r2SCAN meta-GGA gives zinc sulphide in P3m1, no. 156 (-3.6% biaxial strain in the (0001) plane) a mean in-plane stress, positive in tension of -6.394 GPa.
DFT (PBE) predicts that Li4Mg2PbSn in R-3m, no. 166 (+3% uniaxial strain along [0001]) has a density of states within about 0.2 eV of the Fermi level of 0.240 states/eV per atom, an energy relative to the unstrained cell of 4.171 meV/atom and a uniaxial stress, positive in tension of 2.331 GPa.
DFT-LDA predicts that Mn2Pd3Ni3 in P4mm, no. 99 has a magnetic moment of 1.10 μB/atom.
GFN1-xTB (tight binding) predicts that MoZrSe4 in P-6m2, no. 187 (-2% biaxial strain in the (0001) plane) (remark: doubtful: it relaxed to a cell whose proportions differ from the given one's by over 8%) has an energy relative to the unstrained cell of 8.359 meV/atom and a mean in-plane stress, positive in tension of -3.156 GPa.